Simulation summary

Calculations on a Si atom (bonded to 2 O at 1.62 Å, 1 N at 1.70 Å and 1 Si at 2.39 Å; bonded to the added N; 0.9 Å into the Si from the interface) at a regular Si-Si bond with added NH (charge 0; 1.4 Å into the Si from the interface) in a stack of Si(001) with an overlayer of SiO2 (model 2) with HSE06 ΔSCF (remark: atoms' shifts narrowly missed their lab check; one small model of the interface; the frozen core made Si's shifts 12% too large in test molecules) yield a Si 2p binding energy shift with respect to the average in the interior of defect-free silicon of 2.06 eV.
Calculations on Re_Si in diamond cubic Si (charge -1, atom: Si with 1 Re at 2.34 Å and 3 Si at 2.36 Å, 2.3 Å from the defect) with HSE06 ΔSCF on r2SCAN geometries (remark: such values missed their lab check; one k-point can split like atoms by about 0.3 eV; the frozen core may make Si's shifts 10 to 20% too large) yield a Si 2p core-level shift relative to the perfect crystal of -0.85 eV.
With HSE06 ΔSCF, we obtain for the mean line of the regular Si atoms inside the amorphous SiO2 in a stack of SiO2 on the polar planes of SiC (4H polytype, model 2) (remark: one small model of the interface; the frozen core made Si's shifts 12% too large in test molecules; includes this model's interface dipole) a Si 2p XPS peak shift toward higher binding energy from the average position inside the 4H-SiC of 2.64 eV.